First-principles data

Calculations on tetragonal CuLi2Sn2 [I41/amd] with r2SCAN+SOC yield an electronic density of states near the Fermi level (within about 0.2 eV) of 0.254 states/eV per atom.
Calculations on the (010) surface of Ba3Ag2Sn2 [C2/m] (9.9 Å film) with HSE06 yield an electronic density of states near the Fermi level (within about 0.2 eV) of 0.473 states/eV per atom.